DFT results

Within DFT-r2SCAN, a (100) film of Co2N (about 8 Å thick, with Cu for the outermost Co) is found to have an E_vac − EF of 3.9 eV.
The (101) surface of IrIn2 in I4/mcm (10.7 Å film) was studied in DFT-r2SCAN, where its E_vac − EF equals 4.4 eV.
Pd3V2(001) in Cmcm (8.7 Å thick film) was studied in MS-B86bl, where its E_vac − EF equals 4.6 eV.
Within HISS, Hg2CuTi-type GaCoMn2(110) (8.0 Å thick film) (remark: doubtful) is found to have an E_vac − EF of 4.6 eV.
Within SOGGA, a nanosheet of V2Se3 in C2/m (1L nanosheet) is found to have an E_vac − EF of 4.9 eV.
Within DFT-PBEsol, Pt2YLa(010) in Amm2 (5.7 Å thick film) is found to have an E_vac − EF of 3.4 eV.
Within DFT-HSE06, the (101) surface of Ta4IrCo in P4/mcc (9.8 Å film) is found to have an E_vac − EF of 4.5 eV.
Within DFT-PBEsol, CoTiAs(010) in Pnma (3.7 Å thick film) is found to have an E_vac − EF of 4.4 eV.
Zn2IrSr(11-20) in R-3m (8.6 Å thick film) was studied in HSE03, where its E_vac − EF equals 3.6 eV.
Within SCAN+rVV10, Zn4Ag(110) in I4/m (4.3 Å thick film) is found to have an E_vac − EF of 4.4 eV.
The (110) surface of Cs2TcBr6 in Fm-3m (11.1 Å film) was studied in DFT-HSE06, where its E_vac − EF equals 5.8 eV.
Ir2Zr2La(100) in I4/mmm (6.8 Å thick film) was studied in DFT-r2SCAN, where its E_vac − EF equals 3.6 eV.
Within DFT-r2SCAN, GaPd2Sr2(100) in Immm (4.3 Å thick film) is found to have an E_vac − EF of 2.5 eV.
Within DFT-r2SCAN, a (100) slab of CoCdOS (thickness: approx. 11 Å, indexing: ordered cell, substitution: Pb for outermost Cd) (remark: doubtful: the cells may differ in a second way, such as a distortion that only some of them made, so their differences needn't come from the stated change) is found to have an E_vac − EF of 4.3 eV.
Within DFT-PBEsol, Bi2Rh2Y(010) in Pmmn (9.5 Å thick film) is found to have an E_vac − EF of 3.7 eV.
ZnNi2Co(11-20) in R-3m (3.8 Å thick film) was studied in DFT-r2SCAN, where its E_vac − EF equals 4.0 eV.
A (010) film of Co5Pt6Cu (about 11 Å thick ({110} on the underlying tetragonal axes), with Ni for the outermost Co) was studied in DFT-HSE06 (remark: doubtful: the cells may be in different spin or electronic states, so their differences needn't come from the stated change), where its E_vac − EF equals 4.9 eV.
The (001) surface of Mg6Ga5Al in Immm (19.2 Å film) was studied in DFT-PBEsol (remark: doubtful), where its E_vac − EF equals 3.8 eV.
Within DFT-PBEsol, a (111) slab of Nb (around 11 angstroms thick, outermost niobium swapped out for titanium) is found to have an E_vac − EF of 3.9 eV.
Within AM05, a (100) slab of GaPtMg2Sr (thickness t ≈ 9 Å) is found to have an E_vac − EF of 2.8 eV.
The (100) surface of Y3GeTe2 in Immm (4.2 Å film) was studied in HISS, where its E_vac − EF equals 3.1 eV.
Within r²SCAN+SOC, IrLaAs2(11-20) in R-3m (10.2 Å thick film) is found to have an E_vac − EF of 3.7 eV.
Sn2Al2Ba(100) in I4/mmm (7.0 Å thick film) was studied in DFT-PBEsol, where its E_vac − EF equals 3.6 eV.
Within SCAN+rVV10, IrMgGe(100) in P4/nmm (12.2 Å thick film) is found to have an E_vac − EF of 4.5 eV.